Calculated properties

With r²SCAN, we obtain for a TiVO4(0 1 0) slab (Imm2) (5.6 Å thick) a γ_surf of 0.70 J m⁻².
With vdW-DF3-opt1, we obtain for a MgZn2Se3(1 0 0) slab (I-4m2) (8.1 Å thick) (remark: doubtful: it includes the strain energy of another functional's geometry) a γ_surf of 0.52 J m⁻².
With PET-MAD-S 1.6 (machine-learned potential), we obtain for a Hf4C3N(1 1 0) slab (P4/mmm) (4.6 Å thick) a γ_surf of 1.87 J m⁻².
Calculations on a WInO4(0 1 0) slab (P21/c) (7.2 Å thick) with HSE (remark: doubtful: it includes the strain energy of another functional's geometry) yield a γ_surf of 0.85 J m⁻².